## VSi2 (space group P6222), O trapped at a vacancy of Si
r²SCAN results
remark: not checked against measurements
common logarithm of the vacancy content per matrix atom that puts half of the O in O–vacancy complexes at 100 °C: -27.4
common logarithm of the vacancy content per matrix atom that puts half of the O in O–vacancy complexes at 400 °C: -15.3
common logarithm of the vacancy content per matrix atom that puts half of the O in O–vacancy complexes at 800 °C: -9.6

## PtAl2 (space group Fm-3m), O trapped at a vacancy of Pt
PBEsol on rescaled r2SCAN geometries results
remark: not checked against measurements; the lowest interstitial has a host atom off its site, which may take a high barrier to reach; in the undisturbed crystal it would dissolve less, bind to vacancies more strongly and perhaps move faster
common logarithm of the vacancy content per matrix atom that puts half of the O in O–vacancy complexes at 100 °C: -21.1
common logarithm of the vacancy content per matrix atom that puts half of the O in O–vacancy complexes at 400 °C: -11.7
common logarithm of the vacancy content per matrix atom that puts half of the O in O–vacancy complexes at 800 °C: -7.4